First-principles data

- single In interstitial in silicon-rich amorphous SiN:H with 13% H content, in the 0 charge state, mean over the most stable site of each cell: DD-PBE0 on r2SCAN geometries (remark: not checked against measurements; the glass is a bond-switching model; charge or spin leaves the guest in some cells) solution energy referenced to the isolated In atom -0.38 eV
- an extra Mo atom in organosilicate glass (SiCOH) with two methyl groups to three Si, charge 0, mean over cells' lowest sites: r2SCAN (remark: not checked against measurements; the glass is a bond-switching model) solution energy relative to bulk Mo 4.75 eV, solution energy referenced to the isolated Mo atom -0.87 eV
- single interstitial Rh atom in a-Pd80Si20, starting positions at the largest voids, after relaxation, mean over sites: PBEsol on r2SCAN geometries (remark: not checked against measurements; a learned potential made the glass) solution energy relative to bulk Rh 0.63 eV, transition-state solution energy for the easiest hop, relative to bulk rhodium 1.60 eV
- single interstitial K atom in a-Ta2O5, charge q = +1, EF − E_VBM = Eg/2, mean of the per-cell minimum-energy sites: DD-PBE0 on r2SCAN geometries (remark: not checked against measurements; a learned potential made the glass) solution energy referenced to the isolated K atom -4.04 eV